crystal, symmetry, method, density of states within about 0.4 eV of the Fermi level [states/eV per atom]
AuY₂, "Pnma, No. 62", HISS, 0.607